DFT results

* rock-salt MgS [Fm-3m], (110) surface, ending in half a plane of MgS over MgS: r²SCAN displacement of surface magnesium atoms away from the middle of the slab -0.33 Å, displacement of surface sulfur atoms away from the middle of the slab -0.02 Å
* Tl2ZrSeS2 [P2_1/m, #11]: r2SCAN+rVV10 nearest-neighbour Zr–S distance 2.56 Å, nearest-neighbour Zr–Se distance 2.63 Å, nearest-neighbour Tl–Se distance 3.06 Å
* orthorhombic strontium bismuth tantalate [Cmc2_1, #36], point defect La(Sr), at the chemical potential limit most favorable to the defect: r2SCAN with HSE06 band edges defect formation energy E^f for a mid-gap Fermi level -1.09 eV
* Y5Rh2In4 [Pbam, #55], neutral point defect V(Y), 2a site (0, 0, 0), Y-rich conditions: r²SCAN defect formation energy 1.95 eV